Calculated properties

formula, symmetry, case, measured, method, remark, energy of formation [eV per atom]
GeBiSbTe4, R3m, -, -, PET-OMat-S (machine-learned potential), doubtful: it includes the strain energy of another functional's geometry, -0.14
beta-PbO, Pbcm, -, "formation enthalpy -217.3 kJ/mol (massicot (yellow), 298.15 K)", r2SCAN, doubtful: it includes the strain energy of another functional's geometry, -1.22
NaBi, P4/mmm, -, formation enthalpy -15.6 kcal/mol (298 K), PBEsol, -, -0.31
BiSbSe2Te, C2/m, "2D sheet, 1 ML", -, vdW-DF-cx, doubtful: it includes the strain energy of another functional's geometry, -0.20
TiSn3S4Te2Se2, Cm, -, -, PBE+rVV10L, doubtful: it includes the strain energy of another functional's geometry, -0.51
ordered In0.5Ga0.5Sb, Pmn21, -, -, r2SCAN+D4, doubtful: it includes the strain energy of another functional's geometry, -0.18
TiVTe4, P2/m, -, -, rVV10, -, -0.44
Mo4Se4TeS3, -, 2D sheet, -, PBE, -, -0.57
Cd2ZnSSe2, I-4m2, -, -, LDA, doubtful: it includes the strain energy of another functional's geometry, -0.61
Ti3Pt3Ge2Si, P3m1, -, -, PET-OMat-S (machine-learned potential), -, -0.90
CdHgZnTe3, Imm2, -, -, MACE-MPA-0 (machine-learned potential), -, -0.38
ordered InTe0.5Se0.5, R3m, -, -, PBE+D4, -, -0.36
Ba3SrZr2Sn2O12, I4mm, -, -, PBEsol, -, -2.84
Sn2Si3C4Ge, P3m1, -, -, PBE, -, 0.48
LiAg2Ge, Fm-3m, -, -, PBE, -, -0.17
Zr2Sn2S5Se3, -, sheet, -, PBEsol, -, -0.86